Simulation summary

At the MS2 level, the magnesium nickel tin oxide MgNiSn2O6 (space group R3, no. 146) (in the ferromagnetic phase) shows a magnetization M of 0.20 μ_B/atom.